First-principles data

monoclinic HfO2, C_O-F_O associate, charge +2, spin 1/2, on the O site with 3 Hf at a mean 2.08 Å and the O site with 3 Hf at a mean 2.08 Å, about C1 symmetry, nucleus: O with 4 Hf at 2.12 to 2.25 Å, 3.19 Å from the atom with the most spin | HSE06 hybrid DFT | ¹⁷O A-tensor eigenvalue of smallest magnitude: -4.40 MHz | ¹⁷O A-tensor eigenvalue of intermediate magnitude: -4.45 MHz | principal component of A(¹⁷O) with the largest absolute value: -10.8 MHz | core-polarisation term of the isotropic ¹⁷O HFCC: 1.49 MHz
alpha-quartz SiO2 in P3221, C on O's site next to interstitial F, charge 0, spin 1/2, about C1 symmetry, nucleus: O with 2 Si at 1.61 to 1.62 Å, 2.74 Å from the atom with the most spin | HSE06 hybrid DFT | ¹⁷O A-tensor eigenvalue of smallest magnitude: -7.07 MHz | ¹⁷O A-tensor eigenvalue of intermediate magnitude: -7.15 MHz | principal component of A(¹⁷O) with the largest absolute value: -13.6 MHz | core-polarisation term of the isotropic ¹⁷O HFCC: 1.34 MHz